Calculated properties

tetragonal CsF13P4 (#82) by r2SCAN meta-GGA → formation enthalpy -2.55 eV atom⁻¹
HfZrO4 (Pc), +1.5% biaxial strain in the (100) plane by DFT (PBE) → elastic strain energy 5.874 meV per atom, average of the two in-plane principal stresses (tension taken as positive) 5.435 GPa
orthorhombic B2Fe3Ni (#42), biaxial ε∥ = +1%, (001) plane by DFT (PBEsol) → net spin moment 0.96 μB/atom
BaAlAsO3F2 (P-62c) by DFT (PBEsol) → conduction-band effective mass 1.65 m_0
orthorhombic AgIn2Ni (#25), P = 16 GPa by r2SCAN meta-GGA → average volume per atom 16.1 A^3/atom
ZnCdGaAl3O8 (R3m) by r2SCAN meta-GGA → formation enthalpy -2.56 eV atom⁻¹
tetragonal FMnSbSr (#129), +1.5% uniaxial strain parallel to [001] by DFT (PBEsol) → ⟨ε⊥⟩ -0.487 %
VPtSe2Te2 (P3m1) by rev-vdW-DF2 → ρ_calc 7.820 g/cm3, average nearest-neighbor distance 2.601 Å, unit-cell parameter a 3.805 Å, unit-cell edge length c 11.16 Å, average distance from the V site to its 6 nearest neighbors 2.648 Å
orthorhombic O9Pb3Ti2Zr (#25), ε_biax = +2% in the (001) plane, all other strains zero by HSE06 hybrid DFT → theoretical smallest direct gap 3.644 eV
cubic perovskite barium zirconate, initialized in the P4mm phase by DFT (PBEsol) → ΔE (vs. Pm-3m phase) 0.00 meV per atom
tetragonal BrCl2CsPb (#123) by DFT (PBEsol) → harmonic mean of the directional hole effective masses 0.163 m_0, G_Hill 9.56 GPa, Young's modulus E in the Hill approximation 25.30 GPa, elastic tensor component C11 58.06 GPa, elastic tensor component C12 8.59 GPa
trigonal AlBN2 (#156), P = 2 GPa by DFT (PBEsol) → average volume per atom 8.2 A^3/atom
rhombohedral Al3BiO6 (#146) by DFT (PBEsol) → conduction-band effective mass 0.62 m_0
cubic Ag6Cl8Zn (#225) by GFN1-xTB (tight binding) → theoretical electronic band gap 2.06 eV
trigonal Ge2Te5Y2 (#164) by DFT (PBEsol) → theoretical smallest direct gap 0.853 eV
B1 zirconium nitride by DFT (PBE) → ρ_calc 7.255 g/cm3, average nearest-neighbor distance 2.292 Å, unit-cell parameter a 4.584 Å, average distance from the Zr site to its 6 nearest neighbors 2.292 Å; vs experiment: density 7.18 g/cm³, a = 4.567 Å (NaCl type)
monoclinic C5GeSi4 (#8), biaxial ε∥ = +4.5%, (100) plane by r2SCAN meta-GGA → largest Ge–ligand distance in the first coordination shell 2.000 Å, strain along the (100) plane normal -2.010 %
diamond cubic Si (Fd-3m) by SCC-DFTB (tight binding) → G_Hill 61.96 GPa, Young's modulus E in the Hill approximation 153.4 GPa, energy with respect to the hexagonal diamond structure -9.98 meV per atom, Poisson's ratio νH in the Hill approximation 0.238, Vickers hardness (empirical model) 9.355 GPa; vs experiment: shear modulus 63.7 GPa (diamond cubic, 300 K, square root of c44(c11-c12)/2 from single-crystal constants), Young's modulus 163 GPa, Poisson's ratio 0.223 (isotropic aggregate from single-crystal data), microindentation hardness 11.27 GPa
CdB2ZrO6 (R-3) by DFT (PBE) → average volume per atom 11.3 A^3/atom
GaAlBi2 (R3m) by DFT (PBE) → ρ_calc 6.390 g/cm3, average nearest-neighbor distance 2.789 Å, unit-cell parameter a 4.557 Å, unit-cell edge length c 22.31 Å, average distance from the Bi site to its 4 nearest neighbors 2.790 Å
Ga6PAs2Sb3 (Pm) by DFT (PBEsol) (remark: doubtful) → G_Hill 34.51 GPa, Young's modulus E in the Hill approximation 86.89 GPa, Poisson's ratio νH in the Hill approximation 0.259, Vickers hardness (empirical model) 5.211 GPa, polycrystalline P-wave velocity 4.466 km/s, transverse wave speed cT in a polycrystalline solid 2.547 km/s
monoclinic SSeTe2Zn4 (#8) by DFT (PBEsol) → formation enthalpy -0.52 eV atom⁻¹
titanium disulfide (TiS2), two-dimensional (2D) nanosheet, lattice parameters set to SnS2 values by DFT-LDA → VBM depth below vacuum 6.45 eV
rhombohedral Ge3N8Si3 (#146), under +4.5% shear between [0001] and [11-20] by GLLB-SC → conduction-band effective mass 0.34 m_0
monoclinic AlInN4Sc2 (#8) by RPBE (remark: doubtful: it includes the strain energy of another functional's geometry) → formation enthalpy -0.90 eV atom⁻¹
rhombohedral Cr3MnSi4 (#146), biaxial ε∥ = +0.8%, (0001) plane by MACE-MPA-0 (machine-learned potential) → average volume per atom 12.5 A^3/atom
trigonal Ag2Al3Co (#156), -3% uniaxial deformation along [1-100], cell otherwise fixed by EAM (force field) (remark: doubtful: it relaxed to a cell whose proportions differ from the given one's by over 8%) → elastic strain energy 8.362 meV per atom, σ_uniaxial (tensile > 0) -5.800 GPa
In2Te5 (I4/m) by DFT (PBE) → conduction-band effective mass 0.30 m_0
MoSe3TeW, two-dimensional (2D) nanosheet, uniaxial strain of +1.5% in the sheet plane, transverse to the shortest primitive vector, no Poisson relaxation by DFT (PBEsol) (remark: doubtful) → electron affinity 4.03 eV
monoclinic Al3As3GaSb (#8) by HSE06@PBE → theoretical electronic band gap 1.52 eV
NbS8Ta3, two-dimensional (2D) nanosheet, +3% in-plane biaxial strain by DFT (PBEsol) → work function 6.09 eV
tetragonal hafnium titanate (HfTiO4) (#119), biaxial ε∥ = +1%, (001) plane by GW (G₀W₀@PBE) → theoretical smallest direct gap 4.210 eV